Simulation summary

Calculations on V₂PtC (No. 194) with r2SCAN meta-GGA yield a mass per unit volume of 10.96 g cm⁻³, a crystal binding energy relative to isolated atoms of 6.30 eV atom⁻¹ and an electronic DOS g(E_F) of 0.56 per eV per atom.
Calculations on Pd7Ga3 (C2/m) with r2SCAN meta-GGA yield a mass per unit volume of 10.82 g cm⁻³, an energy relative to competing phases of 1 meV per atom, a crystal binding energy relative to isolated atoms of 4.31 eV atom⁻¹ and an electronic DOS g(E_F) of 0.28 per eV per atom.